DFT results

* Sc4CSn2 [I4/mmm], N incorporated on the C sublattice, 1-in-5 replacement: DFT (LDA) (remark: doubtful: it includes the strain energy of another functional's geometry) substitution energy -3.2 eV
* melilite-type Sr2CuSi2O7, N incorporated on the O sublattice (site 1 of 3), dopant: N, 3.57%: TASK net μ_spin per cell 4.984 μB, maximum site-projected spin moment 0.719 μB